{"formula": "ordered Pt5Sn0.5Ge0.5", "sg": "#2", "xc": "HSE06", "volume per atom [Å^3/atom]": 15.5}